First-principles data

Q: What does a fit to the RPA's screening (on r²SCAN's bands) give for pyrargyrite (Ag$_{3}$SbS$_{3}$)?
A: The inverse screening length is 1.29 Å⁻¹.

Q: What does a fit to the RPA's screening (on r²SCAN's bands) give for Bi$_{3}$As$_{5}$O$_{12}$ [P1]?
A: The inverse screening length is 1.31 Å⁻¹.

Task: estimate the a fit to the RPA's screening (on r²SCAN's bands) result for SrSnV$_{2}$WO$_{11}$ [Cc].
Answer: inverse screening length 1.31 Å⁻¹

Q: What does a fit to the RPA's screening (on r²SCAN's bands) give for MgAl3ZrN5 [R3m]?
A: The inverse screening length is 1.39 Å⁻¹.

Q: What does a fit to the RPA's screening (on r²SCAN's bands) give for N-phase NaNbO$_{3}$?
A: The inverse screening length is 1.35 Å⁻¹.

Task: estimate the a fit to the RPA's screening (on r²SCAN's bands) result for ε-Bi2O3 [Pccn].
Answer: inverse screening length 1.28 Å⁻¹

Task: estimate the a fit to the RPA's screening (on r²SCAN's bands) result for the lithium vanadium chloride LiVCl$_{6}$ [R-3].
Answer: inverse screening length 1.22 Å⁻¹

Q: What does a fit to the RPA's screening (on r²SCAN's bands) give for the calcium magnesium aluminum carbide Ca$_{4}$MgAl$_{10}$C$_{10}$ [C2/m]?
A: The inverse screening length is 1.33 Å⁻¹.

Q: What does a fit to the RPA's screening (on r²SCAN's bands) give for Hg$_{2}$Mo$_{2}$As$_{3}$PSe$_{4}$ [Pm]?
A: The inverse screening length is 1.26 Å⁻¹.

Q: What does a fit to the RPA's screening (on r²SCAN's bands) give for the magnesium gallium oxide Mg$_{5}$Ga$_{6}$O$_{14}$ [P-1]?
A: The inverse screening length is 1.45 Å⁻¹.

Q: What does a fit to the RPA's screening (on r²SCAN's bands) give for SiC [Pmn2$_{1}$]?
A: The inverse screening length is 1.42 Å⁻¹.

Task: estimate the a fit to the RPA's screening (on r²SCAN's bands) result for the lead magnesium tungsten oxide Pb$_{2}$MgWO$_{6}$ [Pnma].
Answer: inverse screening length 1.35 Å⁻¹

Task: estimate the a fit to the RPA's screening (on r²SCAN's bands) result for CuAl$_{5}$S$_{8}$ thiospinel.
Answer: inverse screening length 1.30 Å⁻¹

Q: What does a fit to the RPA's screening (on r²SCAN's bands) give for the gallium vanadium oxide GaVO$_{4}$ [C222$_{1}$]?
A: The inverse screening length is 1.25 Å⁻¹.

Q: What does a fit to the RPA's screening (on r²SCAN's bands) give for intermetallic KBaBi [P6$_{3}$/mmc]?
A: The inverse screening length is 1.09 Å⁻¹.

Task: estimate the a fit to the RPA's screening (on r²SCAN's bands) result for AlBO$_{3}$ [C2/c].
Answer: inverse screening length 1.58 Å⁻¹

Q: What does a fit to the RPA's screening (on r²SCAN's bands) give for the zinc titanium nitride ZnTiN$_{2}$ [P3m1]?
A: The inverse screening length is 1.46 Å⁻¹.

Q: What does a fit to the RPA's screening (on r²SCAN's bands) give for BiAsO3 [P21/c]?
A: The inverse screening length is 1.32 Å⁻¹.

Task: estimate the a fit to the RPA's screening (on r²SCAN's bands) result for the sodium copper aluminum telluride NaCuAl$_{2}$Te$_{4}$ [C2].
Answer: inverse screening length 1.12 Å⁻¹

Q: What does a fit to the RPA's screening (on r²SCAN's bands) give for the strontium platinum oxide SrPtO$_{3}$ [Cmcm]?
A: The inverse screening length is 1.44 Å⁻¹.

Q: What does a fit to the RPA's screening (on r²SCAN's bands) give for MgAs$_{2}$O$_{6}$ [P-31m]?
A: The inverse screening length is 1.49 Å⁻¹.

Q: What does a fit to the RPA's screening (on r²SCAN's bands) give for SrBiScHfO$_{6}$ [Pc]?
A: The inverse screening length is 1.40 Å⁻¹.

Task: estimate the a fit to the RPA's screening (on r²SCAN's bands) result for the aluminum sulfide AlS [Imm2].
Answer: inverse screening length 1.17 Å⁻¹

Task: estimate the a fit to the RPA's screening (on r²SCAN's bands) result for Ga$_{3}$AsSe$_{2}$ [P3m1].
Answer: inverse screening length 1.20 Å⁻¹